Computed values

Calculations on NbO$_{2}$Br (Pnma, no. 62) with r2SCAN+D4 yield a bulk modulus of 34 GPa.

Calculations on ZrTeO$_{4}$ (P2$_{1}$/c, no. 14) with DFT-HSE06 yield a calculated minimum direct energy gap of 4.09 eV.

With DFT-r2SCAN, we obtain for WZnN$_{2}$ (P6$_{3}$/mmc, no. 194) an enthalpy of formation of -0.4 eV/atom.

Calculations on Pt$_{12}$Th (R$\bar{3}$m, no. 166) with DFT-r2SCAN yield a bulk modulus of 234 GPa.

Calculations on NbTaTi$_{2}$HfC$_{4}$N (Cm, no. 8) with DFT-r2SCAN yield an energy relative to the most stable decomposition products of 44 meV per atom and a DOS at the Fermi level of 0.28 per eV per atom.

Calculations on inverse spinel Al$_{2}$MgO$_{4}$ (P4$_{1}$22, no. 91) with DFT-r2SCAN yield a calculated band gap E$_{g}$ of 6.1 eV.

Calculations on Ba$_{3}$Ge$_{4}$Te (R3c, no. 161) with r2SCAN+rVV10 yield an atomic volume of 35 A^3/atom.

Calculations on In$_{5}$Sc$_{6}$S$_{11}$ (P$\bar{3}$m1, no. 164) with r2SCAN+rVV10 yield a magnetization M of 0.0 μB per atom.

Calculations on Zr$_{11}$Lu$_{12}$PO$_{41}$N (P1, no. 1) with DFT-r2SCAN yield a bulk modulus of 118 GPa.

With the study of a defect (r2SCAN, against HSE06's band edges), we obtain for an interstitial Cu atom (Cu$_{i}$) in reidite-type HfSiO$_{4}$ a ΔH$_{f}$ of the defect at E$_{F}$ = E$_{VBM}$ + E$_{g}$/2 in its most favorable growth limit of 4.89 eV and a formation energy of interstitial Cu at mid-gap, referenced to elemental Cu of 4.89 eV.

Calculations on N$_{8}$H$_{32}$ClO$_{32}$I$_{7}$ (C2, no. 5) with HSE06+D3 yield an atomic volume of 11 A^3/atom.

With DFT-r2SCAN, we obtain for ordered Na$_{0.5}$Li$_{2.5}$Ga$_{3.5}$Al$_{0.5}$SbTe$_{6}$ (P1, no. 1) an atomic volume of 30 A^3/atom.

Calculations on K$_{2}$NO$_{2}$Br (Pbca, no. 61) with r2SCAN+rVV10 yield a bulk modulus of 19 GPa.

Calculations on Sr2BiScO6 (P21/c) with DD-RSH-CAM with spin-orbit coupling yield a calculated band gap E$_{g}$ of 5.0 eV.

With DFT-r2SCAN, we obtain for ordered CaCd$_{0.75}$Zn$_{0.25}$Hf$_{2}$O$_{6}$ (Pm, no. 6) an atomic volume of 13 A^3/atom.

Calculations on YLu$_{2}$N$_{3}$ (Immm, no. 71) with DFT-r2SCAN yield a magnetization M of 0.0 μB per atom.

With DFT-r2SCAN, we obtain for AgCuRu$_{2}$ZrSc$_{2}$ (I4mm, no. 107) a bulk modulus of 140 GPa.

With r2SCAN+rVV10, we obtain for the (10$\bar{3}$) facet of Zn$_{2}$Cd$_{5}$Mg$_{2}$S$_{9}$ (C2, no. 5) an ionization energy of 6.4 eV.

With DFT-r2SCAN, we obtain for BaSi2S5 (R-3c) a modulus of elasticity in shear of 16 GPa and a Young's modulus E of 41 GPa.

Calculations on Sn$_{3}$Zn$_{2}$CdN$_{6}$ (Pc, no. 7) with r2SCAN+rVV10 yield an enthalpy of formation of -0.1 eV/atom.

Calculations on SnFe$_{6}$Rb$_{6}$Si$_{17}$O$_{48}$ (P1, no. 1) with r2SCAN+U yield a bulk modulus of 53 GPa.

With DFT-r2SCAN, we obtain for NaTi4SiN3 (Cmcm) a largest atomic magnetic moment of 0.07 Bohr magnetons, a magnetization of 0.02 T and an unsigned degree of spin polarisation at E$_{F}$ of 14 %.

Calculations on NiSc$_{2}$As (Amm2, no. 38) with DFT-r2SCAN yield a magnetization M of 0.0 μB per atom.

Calculations on AgRb$_{5}$P$_{2}$ (Immm, no. 71) with DFT-r2SCAN yield an enthalpy of formation of -0.2 eV/atom.